{"compound": "amorphous gallium zinc oxide with an atomic Ga:Zn ratio of 1:2", "system": "O atom (bonded to 4 Zn; 3.17 Å from the defect) at an O vacancy (charge +2; the missing O was bonded to 1 Ga and 3 Zn; nearest metals Zn at 2.1 Å, Zn at 2.3 Å, Zn at 2.5 Å, Ga at 3.1 Å and Zn at 3.3 Å)", "method": "r2SCAN meta-GGA", "remark": "such values missed their lab check; a learned potential made the glass; includes a lasting rearrangement of the glass", "¹⁷O quadrupole coupling constant (C_Q) [MHz]": 1.23, "asymmetry parameter η of the electric field gradient tensor": 0.84}
{"compound": "amorphous Ga-Zn oxide (Ga:Zn = 1:5)", "system": "O atom (bonded to 4 Zn; 3.04 Å from the defect) at interstitial H (charge -1; as a hydroxyl; nearest metals Zn at 2.4 Å, Zn at 2.4 Å, Zn at 2.5 Å, Ga at 2.6 Å and Zn at 2.8 Å)", "method": "LAK on r2SCAN geometries", "remark": "such values missed their lab check; a learned potential made the glass; metals trap two of the electrons, and in HSE06 such forms are almost never as stable as charge +1", "¹⁷O quadrupole coupling constant (C_Q) [MHz]": 0.97}
{"compound": "amorphous Ga-Zn oxide (Ga:Zn = 2:1)", "system": "O atom (bonded to 2 Ga and 1 Zn; 2.76 Å from the defect) at an O vacancy (charge 0; the missing O was bonded to 3 Ga; nearest metals Ga at 1.4 Å, Ga at 2.2 Å, Ga at 2.8 Å, Zn at 3.3 Å and Ga at 3.3 Å)", "method": "HSE06 on r2SCAN geometries", "remark": "such values missed their lab check; a learned potential made the glass", "¹⁷O quadrupole coupling constant (C_Q) [MHz]": 6.39}
{"compound": "amorphous In-Ga-Zn-O (In:Ga:Zn = 3:1:1)", "system": "O atom (neighbours Ga at 1.77 Å (which has 5 O), Ga at 1.82 Å (5 O); 2.56 Å from the defect) at interstitial H (charge -1; as H on metal; nearest metals In at 1.8 Å, In at 2.2 Å, In at 2.8 Å, Ga at 3.6 Å and In at 3.6 Å)", "method": "r2SCAN meta-GGA", "remark": "such values missed their lab check; a learned potential made the glass; the structure isn't a minimum in HSE06; usually not the lowest form at this charge; includes a lasting rearrangement of the glass; the sign means little, as η is near 1", "¹⁷O quadrupole coupling constant (C_Q) [MHz]": -5.33, "asymmetry parameter η of the electric field gradient tensor": 0.96}
{"compound": "amorphous In-Ga-Zn-O (In:Ga:Zn = 2:3:1)", "system": "O atom (bonded to 2 In and 1 Ga; 2.61 Å from the defect) at an O vacancy holding one H (charge -1; as H on metal; the missing O was bonded to 2 In and 2 Ga; nearest metals In at 1.6 Å, In at 2.1 Å, Ga at 2.2 Å, Ga at 2.3 Å and Zn at 3.4 Å)", "method": "HSE06 on r2SCAN geometries", "remark": "such values missed their lab check; a learned potential made the glass; metals trap two of the electrons, and in HSE06 such forms are almost never as stable as charge +1", "¹⁷O quadrupole coupling constant (C_Q) [MHz]": 4.45}
{"compound": "amorphous In-Ga-Zn-O (In:Ga:Zn = 5:1:3)", "system": "O atom (bonded to 1 In, 1 Ga and 2 Zn; 3.28 Å from the defect) at an O vacancy holding two H (charge 0; as two H on metals; the missing O was bonded to 2 In and 2 Zn; nearest metals In at 2.1 Å, Zn at 2.3 Å, In at 2.4 Å, Zn at 2.6 Å and Zn at 3.7 Å)", "method": "r2SCAN meta-GGA", "remark": "such values missed their lab check; a learned potential made the glass", "¹⁷O quadrupole coupling constant (C_Q) [MHz]": -3.38, "asymmetry parameter η of the electric field gradient tensor": 0.51}
{"compound": "amorphous In-Ga-Zn-O (In:Ga:Zn = 4:2:3)", "system": "O atom (bonded to 3 In and 1 Zn; 2.55 Å from the defect) at an O vacancy holding one H (charge -1; as H on metal; the missing O was bonded to 3 In and 1 Zn; nearest metals In at 2.0 Å, In at 2.0 Å, Zn at 2.3 Å, In at 2.7 Å and Zn at 3.2 Å)", "method": "LAK on r2SCAN geometries", "remark": "such values missed their lab check; a learned potential made the glass; it may ionize in a larger cell; metals trap two of the electrons, and in HSE06 such forms are almost never as stable as charge +1", "¹⁷O quadrupole coupling constant (C_Q) [MHz]": 2.41}
{"compound": "amorphous indium gallium oxide with an atomic In:Ga ratio of 2:1", "system": "O atom (bonded to 2 In and 2 Ga at 1.93 to 2.20 Å), defect-free, quenched sample 5", "method": "r2SCAN meta-GGA", "remark": "such values missed their lab check; a learned potential made the glass", "¹⁷O quadrupole coupling constant (C_Q) [MHz]": 1.34, "asymmetry parameter η of the electric field gradient tensor": 0.58}
{"compound": "amorphous In-Ga-Zn oxide (In:Ga:Zn = 1:3:6)", "system": "O atom (bonded to 1 In and 2 Ga; 3.93 Å from the defect) at interstitial H (charge +1; as a hydroxyl; nearest metals Zn at 2.2 Å, Zn at 2.4 Å, Ga at 2.4 Å, In at 2.7 Å and Zn at 2.8 Å)", "method": "LAK on r2SCAN geometries", "remark": "such values missed their lab check; a learned potential made the glass", "¹⁷O quadrupole coupling constant (C_Q) [MHz]": 4.88}
{"compound": "InGaZnO₄ in the amorphous phase", "system": "O atom (bonded to 1 In, 1 Ga and 1 Zn; 2.98 Å from the defect) at interstitial H (charge -1; as H on metal; nearest metals Ga at 1.7 Å, Zn at 1.7 Å, Zn at 2.7 Å, Ga at 3.3 Å and Ga at 3.3 Å)", "method": "HSE06 on r2SCAN geometries", "remark": "such values missed their lab check; a learned potential made the glass; usually not the lowest form at this charge; includes a lasting rearrangement of the glass", "¹⁷O quadrupole coupling constant (C_Q) [MHz]": 5.20}
{"compound": "amorphous indium zinc oxide with an atomic In:Zn ratio of 1:3", "system": "O atom (bonded to 1 In and 3 Zn; 2.94 Å from the defect) at an O vacancy with one H 3.4 Å away (charge -1; as H on metal; the missing O was bonded to 3 In and 1 Zn; the metals nearest to the vacant site are In at 1.7 Å, Zn at 2.0 Å, Zn at 2.2 Å, Zn at 2.7 Å and Zn at 3.0 Å)", "method": "HSE06 on r2SCAN geometries", "remark": "such values missed their lab check; a learned potential made the glass; it may ionize in a larger cell; metals trap two of the electrons, and in HSE06 such forms are almost never as stable as charge +1", "¹⁷O quadrupole coupling constant (C_Q) [MHz]": 4.23}
{"compound": "amorphous indium gallium oxide with an atomic In:Ga ratio of 3:1", "system": "O atom (bonded to 4 In; 3.34 Å from the defect) at interstitial H (charge +1; as a hydroxyl; nearest metals In at 2.5 Å, In at 2.7 Å, In at 2.9 Å, In at 3.2 Å and In at 3.3 Å)", "method": "HSE06 on r2SCAN geometries", "remark": "such values missed their lab check; a learned potential made the glass", "¹⁷O quadrupole coupling constant (C_Q) [MHz]": 3.44}
{"compound": "amorphous In-Zn oxide (In:Zn = 1:1)", "system": "O atom (bonded to 3 In; 3.17 Å from the defect) at an O vacancy (charge 0; the missing O was bonded to 1 In and 2 Zn; nearest metals In at 1.2 Å, Zn at 1.8 Å, Zn at 1.8 Å, In at 3.4 Å and Zn at 3.5 Å)", "method": "r2SCAN meta-GGA", "remark": "such values missed their lab check; a learned potential made the glass", "¹⁷O quadrupole coupling constant (C_Q) [MHz]": 5.40, "asymmetry parameter η of the electric field gradient tensor": 0.37}
{"compound": "amorphous indium zinc oxide with an atomic In:Zn ratio of 1:2", "system": "O atom (neighbours Zn at 1.89 Å (which has 5 O), Zn at 1.98 Å (2 O), Zn at 2.01 Å (5 O), In at 2.16 Å (6 O); 3.8 Å from the defect) at an O vacancy holding one H (charge -1; as H on metal; the missing O was bonded to 5 Zn; nearest metals Zn at 1.8 Å, Zn at 1.9 Å, Zn at 2.1 Å, Zn at 2.2 Å and Zn at 2.3 Å)", "method": "HSE06 on r2SCAN geometries", "remark": "such values missed their lab check; a learned potential made the glass; it may ionize in a larger cell; metals trap two of the electrons, and in HSE06 such forms are almost never as stable as charge +1", "¹⁷O quadrupole coupling constant (C_Q) [MHz]": -1.56, "asymmetry parameter η of the electric field gradient tensor": 0.48}
{"compound": "amorphous indium zinc oxide with an atomic In:Zn ratio of 2:1", "system": "O atom (bonded to 4 In at 2.11 to 2.26 Å), defect-free, quenched sample 5", "method": "r2SCAN meta-GGA", "remark": "such values missed their lab check; a learned potential made the glass", "¹⁷O quadrupole coupling constant (C_Q) [MHz]": 1.45, "asymmetry parameter η of the electric field gradient tensor": 0.86}
{"compound": "amorphous gallium zinc oxide with an atomic Ga:Zn ratio of 5:1", "system": "O atom (bonded to 3 Ga at 1.89 to 1.91 Å), defect-free, quenched sample 4", "method": "r2SCAN meta-GGA", "remark": "such values missed their lab check; a learned potential made the glass", "¹⁷O quadrupole coupling constant (C_Q) [MHz]": 6.07, "asymmetry parameter η of the electric field gradient tensor": 0.35}
{"compound": "amorphous indium zinc oxide with an atomic In:Zn ratio of 5:1", "system": "O atom (bonded to 2 In and 1 Zn; 2.90 Å from the defect) at an O vacancy holding one H (charge +1; as H on metal; the missing O was bonded to 2 In and 2 Zn; nearest metals Zn at 1.9 Å, In at 2.2 Å, In at 2.3 Å, Zn at 2.7 Å and In at 3.8 Å)", "method": "HSE06 on r2SCAN geometries", "remark": "such values missed their lab check; a learned potential made the glass", "¹⁷O quadrupole coupling constant (C_Q) [MHz]": 5.37}
{"compound": "amorphous indium gallium oxide with an atomic In:Ga ratio of 1:5", "system": "O atom (bonded to 3 Ga; 3.14 Å from the defect) at interstitial H (charge +1; as a hydroxyl; nearest metals Ga at 2.3 Å, Ga at 2.5 Å, Ga at 2.6 Å, Ga at 2.7 Å and Ga at 2.9 Å)", "method": "r2SCAN meta-GGA", "remark": "such values missed their lab check; a learned potential made the glass", "¹⁷O quadrupole coupling constant (C_Q) [MHz]": 4.92, "asymmetry parameter η of the electric field gradient tensor": 0.55}
{"compound": "amorphous In-Ga-Zn-O (In:Ga:Zn = 1:1:2)", "system": "O atom (bonded to 2 Ga and 1 Zn; 2.85 Å from the defect) (the higher in coupling of 2 such) at interstitial H (charge -1; as a hydroxyl; nearest metals Zn at 2.5 Å, Ga at 2.5 Å, Zn at 2.6 Å, Ga at 2.7 Å and Zn at 2.8 Å)", "method": "LAK on r2SCAN geometries", "remark": "such values missed their lab check; a learned potential made the glass; metals trap two of the electrons, and in HSE06 such forms are almost never as stable as charge +1; includes a lasting rearrangement of the glass", "¹⁷O quadrupole coupling constant (C_Q) [MHz]": 5.63}
{"compound": "Ga₂O₃ in the amorphous phase", "system": "O atom (bonded to 3 Ga; 3.10 Å from the defect) at an O vacancy (charge +2; the missing O was bonded to 3 Ga; nearest metals Ga at 2.0 Å, Ga at 2.2 Å, Ga at 2.6 Å, Ga at 3.1 Å and Ga at 3.4 Å)", "method": "LAK on r2SCAN geometries", "remark": "such values missed their lab check; a learned potential made the glass", "¹⁷O quadrupole coupling constant (C_Q) [MHz]": 5.56}
{"compound": "amorphous In-Zn oxide (In:Zn = 1:5)", "system": "O atom (bonded to 1 In and 3 Zn; 3.15 Å from the defect) at interstitial H (charge -1; as H on metal; nearest metals Zn at 1.6 Å, Zn at 1.8 Å, Zn at 2.2 Å, Zn at 3.3 Å and Zn at 3.3 Å)", "method": "LAK on r2SCAN geometries", "remark": "such values missed their lab check; a learned potential made the glass; usually not the lowest form at this charge; includes a lasting rearrangement of the glass", "¹⁷O quadrupole coupling constant (C_Q) [MHz]": -1.99}
{"compound": "amorphous In-Ga-Zn-O (In:Ga:Zn = 4:1:1)", "system": "O atom (bonded to 2 In, 1 Ga and 1 Zn; 2.99 Å from the defect) at an O vacancy holding one H (charge -1; as H on metal; the missing O was bonded to 1 In and 2 Ga; nearest metals Ga at 1.6 Å, In at 1.7 Å, Ga at 2.1 Å, In at 3.5 Å and In at 3.6 Å)", "method": "r2SCAN meta-GGA", "remark": "such values missed their lab check; a learned potential made the glass; it may ionize in a larger cell; metals trap two of the electrons, and in HSE06 such forms are almost never as stable as charge +1", "¹⁷O quadrupole coupling constant (C_Q) [MHz]": 2.62, "asymmetry parameter η of the electric field gradient tensor": 0.84}
{"compound": "amorphous In-Ga-Zn-O (In:Ga:Zn = 1:4:1)", "system": "O atom (bonded to 1 In and 2 Ga; 3.07 Å from the defect) at interstitial H (charge -1; as a hydroxyl; nearest metals Zn at 2.4 Å, Ga at 2.5 Å, In at 2.6 Å, Zn at 2.7 Å and Zn at 2.7 Å)", "method": "LAK on r2SCAN geometries", "remark": "such values missed their lab check; a learned potential made the glass; it may ionize in a larger cell; metals trap two of the electrons, and in HSE06 such forms are almost never as stable as charge +1", "¹⁷O quadrupole coupling constant (C_Q) [MHz]": 5.21}
{"compound": "amorphous In-Ga oxide (In:Ga = 1:2)", "system": "O atom (bonded to 3 Ga at 1.85 to 1.95 Å), defect-free, quenched sample 3", "method": "r2SCAN meta-GGA", "remark": "such values missed their lab check; a learned potential made the glass", "¹⁷O quadrupole coupling constant (C_Q) [MHz]": 6.00, "asymmetry parameter η of the electric field gradient tensor": 0.22}